Computed values

CuAu-I ordered In₀.₅Ga₀.₅As, vacancy-Be pair (v_Ga–Be_Ga), ordered alloy | HSE (remark: Be_Ga–v_Ga can rearrange into a lower defect; another spin is within 0.1 eV) | net spin moment (charge -2) 2 μB